W2MoS6 (space group No. 156), mobile holes (h⁺) / HSE06 with spin–orbit coupling / highest power factor over relaxation time (300 K) 4.9 ×10¹⁰ W/(m K² s) / highest power factor over relaxation time (600 K) 14 ×10¹⁰ W/(m K² s) / highest power factor over relaxation time (900 K) 24 ×10¹⁰ W/(m K² s)
Mg4TeSe2S (space group No. 115), n-type carriers / HSE06 with spin–orbit coupling / highest power factor over relaxation time (600 K) 5.3 ×10¹⁰ W/(m K² s)
SrGa12O19 (space group No. 194), mobile holes (h⁺) / r2SCAN with spin–orbit coupling / highest power factor over relaxation time (300 K) 9.5 ×10¹⁰ W/(m K² s) / highest power factor over relaxation time (600 K) 15 ×10¹⁰ W/(m K² s) / highest power factor over relaxation time (900 K) 17 ×10¹⁰ W/(m K² s)
Ba3Al4O9 (space group No. 2), mobile holes (h⁺) / r2SCAN with spin–orbit coupling (remark: The holes are so heavy that they may hop rather than move in bands, which the calculation assumes) / highest power factor over relaxation time (600 K) 4.8 ×10¹⁰ W/(m K² s) / highest power factor over relaxation time (900 K) 5.6 ×10¹⁰ W/(m K² s)
Y2Cu2O2SeS (space group No. 99), n-type carriers / r2SCAN with spin–orbit coupling / highest power factor over relaxation time (300 K) 2.8 ×10¹⁰ W/(m K² s)
Sr2CaAsN (space group No. 74), mobile holes (h⁺) / HSE06 with spin–orbit coupling / highest power factor over relaxation time (with a coefficient of at least 100 microvolt per K, 300 K) 2.7 ×10¹⁰ W/(m K² s) / highest power factor over relaxation time (with a coefficient of at least 100 microvolt per K, 600 K) 20 ×10¹⁰ W/(m K² s)
Sn2As2Te5 (space group P-3m1), electrons / r2SCAN with spin–orbit coupling (remark: The undoped crystal's own electrons and holes change the coefficient by 10 μV/K or more up to 10¹⁹ per cm³ at 300 K, up to 10²⁰ at 600 K and up to 10²⁰ at 900 K, and the second set's often at heavier doping and lower temperature too. Those values, of which some even have their sign reversed, hang on the gap, and on giving electrons and holes the same relaxation time. r2SCAN usually makes a gap too narrow) / highest power factor over relaxation time (300 K) 22 ×10¹⁰ W/(m K² s) / highest power factor over relaxation time (600 K) 77 ×10¹⁰ W/(m K² s) / highest power factor over relaxation time (900 K) 130 ×10¹⁰ W/(m K² s)
BaYF5 (space group No. 15), mobile holes (h⁺) / HSE06 with spin–orbit coupling (remark: The holes are so heavy that they may hop rather than move in bands, which the calculation assumes) / highest power factor over relaxation time (900 K) 11 ×10¹⁰ W/(m K² s)